Simulation summary

ωB97M-V//ωB97X-D3(BJ) run on gaseous AlCl3(PH3), name: trichloro(phosphine)aluminium (remark: DFT may falsely share the charge between the ion's pieces) finished: cation total energy change from the neutral's equilibrium geometry to its own (a weakly bound complex of fragments) = -1.09 eV
DFT (r2SCAN) run on amorphous GaZnO_x (Ga/Zn = 2/1), O atom (bonded to 1 Ga and 3 Zn at 1.80 to 2.14 Å), pristine, quenched model 2 (remark: such values missed their lab check; a learned potential made the glass) finished: ¹⁷O C_Q = -4.36 MHz, electric field gradient asymmetry parameter = 0.49
DFT (LDA) run on Si-doped antipolar orthorhombic Pbca HfO2 with 6.25% of the cation sites occupied by Si, epitaxial constraint: polar phase (111), biaxial strain +3%, orientation of lowest energy for this phase, 1 SQS, Hf30Si2O64 (remark: not checked against measurements) finished: calculated bandgap (counting any defect levels) = 3.77 eV
B2GP-PLYP-D3(BJ)//ωB97X-D3(BJ) run on gaseous InMe(O2CH), name: (formato)(methyl)indium (remark: not checked against measurements) finished: ionisation energy (vertical) = 7.80 eV, adiabatic ionisation energy = 6.75 eV, vertical first electron affinity = 1.40 eV, adiabatic electron affinity Eea = 1.92 eV, anion vertical detachment energy = 2.33 eV
ωB97M-V//ωB97X-D3(BJ) run on gaseous TeOCl2, name: dichlorooxotellurium finished: adiabatic electron affinity Eea = 2.76 eV
r2SCAN+rVV10 run on glassy AlN, reaction Al-N + NH3 → Al-NH2 + H-N of one molecule with one Al-N bond, one typical reaction site, bond length 1.9 Å, first shell of the attacked Al: 4 N, of the leaving N: 4 Al at 112°, 116° and 121° to the bond (remark: this method missed its lab check on reaction energies; a learned potential made the glass; other bonds change too; the search is unsure in glasses with a metal; the attacked bond doesn't fully break) finished: reaction free energy (25 °C, 1 bar of each gas) = 2.40 eV, reaction free energy (400 °C, 1 bar of each gas) = 3.08 eV, reaction free energy (900 °C, 1 bar of each gas) = 3.96 eV
DFT-PBEsol run on Pt in Fm-3m, free-standing 1.8 nm thick (110) film, 13 atomic layers (remark: this method missed its lab check on elements' work functions) finished: electron work function = 5.35 eV
r2SCAN molecular dynamics run on SiC (carborundum) in F-43m, C PKA, single 20.6 eV recoil event, 4 Si nearest neighbours, 184-atom supercell at 0 K, initial velocity ~3° from [111] and 68° from the vector to one of those neighbours, aimed to miss the Si atom 3.2 Å ahead by 1.6 Å finished: PE at 2.47 fs, referenced to the perfect lattice = 1.63 eV, PE at 3.72 fs, referenced to the perfect lattice = 3.00 eV, PE at 5 fs, referenced to the perfect lattice = 4.49 eV, PE at 7.71 fs, referenced to the perfect lattice = 7.94 eV, PE at 10.72 fs, referenced to the perfect lattice = 11.98 eV, PE at 16.45 fs, referenced to the perfect lattice = 15.22 eV
r2SCAN ΔSCF on r2SCAN+rVV10 geometries run on gaseous N,N'-di-tert-butylacetamidine (HtBu-amd), C atom (bonded to N and 3 C; C-N 1.47 Å, C-C 1.53 Å), isolated gas-phase molecule finished: vacuum-referenced C 1s core-level binding energy calibrated against one experimental peak = 291.44 eV, C 1s chemical shift referenced to the carbon atom bonded to 4 H in the free CH4 molecule = 0.60 eV, initial-state part of BE(C 1s) − BE(1s of C bonded to 4 H in CH4 gas) = 1.80 eV, screening contribution to the C 1s binding energy shift with respect to C bound to 4 H atoms in gaseous CH4 = -1.20 eV
transition-state theory on ωB97M-V//PBE0-D3(BJ) run on gas-phase reaction PH2(iBu) → PH3 + Me2C=CH2 (remark: not checked against measurements) finished: log10[k∞(200 °C)/s⁻¹] = -19.4, log10[k∞(300 °C)/s⁻¹] = -13.6, log10[k∞(400 °C)/s⁻¹] = -9.5
binary-encounter-Bethe (BEB) theory on Hartree-Fock orbitals with an ωB97M-V threshold run on gaseous InMe2(GeH3), name: (germyl)dimethylindium (remark: not checked against measurements) finished: σ_max (total electron-impact ionization) = 14.9 Å², electron energy at the peak of the ionisation cross section = 67 eV
r2SCAN+rVV10//rev-vdW-DF2 run on reaction AlH2(Me-amd)* → AlH(Me-amd)* + H* on Al-terminated RuAl(100), Me-amd: N,N'-dimethylacetamidinate (remark: this method puts whole depositions too far uphill) finished: ΔE_rxn (species adsorbed separately) = 0.91 eV
a collision-limit estimate on ωB97M-V//PBE0-D3(BJ) run on gas-phase reaction Mo(O)Me4 → Mo(O)Me3 + Me (remark: not checked against measurements) finished: log10(k∞,max/s⁻¹) at 200 °C = 5.0, log10(k∞,max/s⁻¹) at 300 °C = 7.5, log10(k∞,max/s⁻¹) at 400 °C = 9.2
PBEsol on HSE06 geometries run on zinc-blende Si0.5Ge0.5, vacancy-F pair (v_Ge–F_i), an ordered alloy, charge -1, spin 1, about Cs symmetry, nucleus: F with 1 Si at 1.63 Å, part of the defect, 2.84 Å from the atom with the most spin finished: net spin within the atom's Voronoi cell = 0.038 electrons
RPBE on rescaled r2SCAN geometries run on RhAl (rhodium aluminide) in Pm-3m, free-standing [100] NW (diameter 0.58 nm), 6-atom Al3Rh3 repeat unit (remark: this method missed its lab check on elements' work functions) finished: electron work function = 3.95 eV
B2GP-PLYP-D3(BJ)//ωB97X-D3(BJ) run on gas-phase dissociation ZnH(tBu) → Zn(tBu) + H (remark: not checked against measurements) finished: bond strength (BDE, 0 K) = 3.08 eV
HISS run on Si dangling bond back-bonded to three O atoms near the SiO2/Si(001) interface, 3.1 Å into the amorphous SiO2 from interface 1, total charge +1, reaction: Si-H + H on an anion → bare Si + H2 (remark: one path at one site in one model; the H2 is bound to the site; the same calculation in HSE06 missed its lab check) finished: relative energy of the initial configuration (zero: isolated neutral dangling bond + gaseous H2 + hole at the top of the Si valence band) = -1.57 eV, relative energy of the transition state (zero: isolated neutral dangling bond + gaseous H2 + hole at the top of the Si valence band) = -0.32 eV, final-state energy minus the summed energies of the lone neutral dangling bond, gas-phase H2 and a hole at the Si valence band edge = -0.61 eV
DFT (LDA) run on Sr and Zr co-doped wurtzite GaN (12.5% and 12.5% of cation sites, respectively), unstressed, disorder represented by a single Ga36Sr6Zr6N48 quasirandom cell (remark: the same calculation in r2SCAN+rVV10 missed its lab check) finished: ε∞ perpendicular to c = 6.53, optical dielectric constant along the c-axis = 6.66
RPBE on rescaled r2SCAN geometries run on additional F atom in a-TaN, in one cell, at the most stable site, with nearby atoms Ta 2.16, Ta 2.16, N 2.50 Å away, without zero-point energy (remark: not checked against measurements; a learned potential made the glass) finished: E_sol (most stable site, per atom, vs. F2 gas) = -3.62 eV
scalar-relativistic LDA run on Kr–Kr pair (neutral atoms, isolated), lowest electronic state found, classical scattering, repulsive part of the potential, vs. center-of-mass energy (remark: the same calculation in r2SCAN missed its lab check on noble gases' repulsion below 80 eV) finished: momentum-transfer cross section at 100 eV = 5.07 Å², momentum-transfer cross section at 300 eV = 2.93 Å², momentum-transfer cross section at 1000 eV = 1.50 Å², momentum-transfer cross section at 3000 eV = 0.787 Å²
r2SCAN+rVV10 run on TiO2 in its rutile form, coherent (001) epilayer on SnO2, I-4 symmetry, axes referred to the ideal rutile cell, a ≤ b (remark: this method missed its lab check; r2SCAN+rVV10 missed a lab check of how strain shifts anatase's soft mode; undoped rutile TiO2 comes out much too soft) finished: ω_soft (E ∥ a) = 116 cm^-1, soft-mode frequency along the b axis = 116 cm^-1, soft-mode frequency along the c axis = 156 cm^-1, a-axis soft-mode contribution normalized to the a-axis ionic dielectric constant = 0.56, relative contribution of the soft mode to the lattice dielectric constant along b = 0.56, soft-mode dielectric strength normalised to the sum over all polar phonons (E ∥ c) = 0.86
r2SCAN-D4//ωB97X-D3(BJ) run on ion-pair process e⁻ + MoO2Cl(NH2) → [MoO2Cl]⁻ + [NH2]⁺ + e⁻ (gas phase) (remark: not checked against measurements; a ground state's spin is unsure) finished: thermodynamic threshold (T = 0 K) = 12.68 eV
r2SCAN-D4//ωB97X-D3(BJ) run on gas-phase dissociative attachment (e + SnCl2(NH2) → NH2 + SnCl2⁻) (remark: not checked against measurements) finished: thermodynamic threshold (T = 0 K) = -0.35 eV
rev-vdW-DF2 run on the reaction SiH2I2* → SiHI2* + H* on Si-terminated tetragonal MoSi2(112) precovered with 16.9 Si per nm², 1.24 nm² cell (remark: the layer has a lower arrangement that the search missed; the surface itself rearranges; counts from the reactant's rearranged layer; a lower path, on which other bonds change too, may exist) finished: length of the breaking Si-H bond in the transition state = 1.58 angstrom, magnitude of the imaginary frequency at the transition state in the rigid-slab approximation = 224 cm^-1, net charge on the adsorbate at the saddle point (Bader partitioning) = -0.15 e, zero-point energy correction to the forward activation energy = -0.08 eV